Calculated properties

Within DFT-PBEsol, Sn2 on θ-TaN(0001) terminated by a full NH layer in place of the next N (before reaction with the surface) (remark: the same calculation in r2SCAN+rVV10 missed its lab check; an idealized termination) is found to have an energy change on going from the flat-lying to the heaped or upright form of 0.66 eV. Within DFT-r2SCAN, a free-standing (101) slab, 0.36 nm thick, of Os2Al3 (I4/mmm) (atomic layers: 6, termination: Al on both faces, as-cut spacing to next Al layer: 0.59 Å) is found to have a geometry-optimised interlayer separation (layers 1 and 2 from the top) of 0.282 angstrom, a geometry-optimised interlayer separation (layers 2 and 3 from the top) of 1.184 angstrom and a relaxed interlayer distance between layers 3 and 4 from the top (negative because their order is reversed) of -0.422 angstrom. Within PBE0-D3(BJ)//ωB97X-D3(BJ), the reactant-side complex in the gas-phase protolytic ligand exchange MoI4 + (CH3)3CNH2 → Mo((CH3)3CNH)I3 + HI (spin multiplicity 3) (remark: not checked against measurements) is found to have a H − H(separated reactants) at 298 K of -87.1 kJ mol⁻¹. An O atom (bonded to 3 Ga; 3.68 Å from the defect) at an O vacancy (charge +2; the missing O was bonded to 3 Ga; nearest metals Ga at 2.6 Å, Ga at 2.7 Å, Ga at 2.8 Å, Ga at 3.0 Å and Ga at 3.4 Å) in amorphous Ga-Zn-O with Ga:Zn = 5:1 was studied in DFT-r2SCAN (remark: not checked against measurements; a learned potential made the glass; without the cell's charged background, about 0.2 eV higher per unit of positive charge; with the core hole its sign may differ), where its initial-state O 1s binding energy relative to the average for oxygen in the defect-free film equals -0.02 eV and its change in the atom's initial-state O 1s binding energy on introducing the defect equals 0.10 eV. Within rev-vdW-DF2, an interstitial nitrogen impurity just beneath the (110) face of niobium (N in its lowest-energy position at depths up to 2.15 Å, 1.6 atoms nm⁻²) is found to have a N vib. freq. (fixed host, min. of 3 modes) of 453 cm⁻¹, a middle of the three vibrational frequencies of N (host atoms fixed) of 472 cm⁻¹ and a frequency ν of the stiffest of the three localized N modes with the host held fixed of 661 cm⁻¹. the reaction NiCl2(g) + SiH4(g) → Ni(s) + SiCl2(g) + 2 H2(g) was studied in optB88-vdW//rev-vdW-DF2 (remark: this method missed its lab check, putting depositions too far uphill), where its ΔE_elec of reaction equals -1.52 eV, its reaction free energy at 200 °C with each gas at 1 bar equals -2.06 eV, its reaction free energy at 300 °C with each gas at 1 bar equals -2.15 eV and its reaction free energy at 400 °C with each gas at 1 bar equals -2.25 eV. Within HSE06 ΔSCF on r2SCAN+rVV10 geometries, a surface Hf atom (bonded to 5 O and N, and to F of the adsorbate; 1.3 Å below the adsorbate-free surface's top heavy atom) beside reacted F2 (split into F (on N) and F (on Hf)) on aminated m-HfO2(001) with 3.8 bridging NH2/nm² and 3.8 bridging OH/nm² (surface coverage 0.95 nm⁻²) (remark: its lab check passed, but had no case like this; the surface is metastable, as it has a lower form; other products may be lower; less sure for a transition metal in a compound) is found to have a Hf 4f7/2 core-level shift with respect to the substrate line of 0.10 eV. Within DFT-r2SCAN, Co on Y's site in cubic Y2O3 (Ia-3) (on the Y site with 6 O neighbours at a mean 2.28 Å, net spin 5 μB at charge +3 and 6 μB at charge +2) (remark: the same atoms are lower as another defect; may be a broken-symmetry spin state; the spin is unsure; one charge would lose its carrier to a band; such values missed their lab check) is found to have an effective harmonic phonon energy of the q = +3 potential energy curve in the +3/+2 configuration coordinate diagram of 25 meV, an E_rel (q = +2, from the q = +3 geometry) of 0.81 eV, a Huang–Rhys factor for lattice relaxation after the charge-state change +3 → +2, evaluated in charge state +2 of 22, an effective harmonic phonon energy of the q = +2 potential energy curve in the +3/+2 configuration coordinate diagram of 28 meV and an emission linewidth at 0 K for electron capture by the +3 charge state of 0.40 eV. Within DFT-PBEsol, Zn-Zr co-doped wurtzite AlN with 16.7% Zn and 16.7% Zr on the cation sites (film orientation (0001), +3% biaxial strain, single quasi-random Al32Zn8Zr8N48 supercell, lowest unconstrained path located for switching 48 formula units) (remark: not checked against measurements) is found to have a polarisation switching barrier of 54.3 meV per formula unit. A Ti atom (bonded to 4 O, and to O of the surface) of intact adsorbed Ti(OMe)4 on hydroxyl-covered (0001) face of alpha-Al2O3 bearing 15.3 bridged OH groups per square nanometre (surface coverage 0.73 nm⁻²) was studied in HSE06 ΔSCF on r2SCAN+rVV10 geometries (remark: not checked against measurements; less sure, as electrons probably drifted into a level that the hole pulls down; less sure for a transition metal in a compound), where its core-level Ti 2p3/2 binding-energy shift (relative to Ti bonded to 4 O in gaseous Ti(OMe)4) equals -0.50 eV. SiMe3(NMe2) adsorbed on Ge(100)-(2×1), with one SH and one H on each dimer, and every SH on the same side of the row (coverage 0.78 per nm², intact) was studied in ωB97M-V//r2SCAN+rVV10 (remark: not checked against measurements; at best metastable, as a reacted form is lower in r2SCAN+rVV10), where its binding energy to the surface (negative if bound) equals -0.46 eV. The reaction H2S(g) → S(surface) + H2(g) on initially bare 4H-SiC(11-20), after adsorbing 7.5 S per nm² (1.07 nm² cell) was studied in r2SCAN+rVV10 (remark: this method missed its lab check on metals), where its integral reaction energy at this coverage, averaged from zero coverage equals -1.37 eV.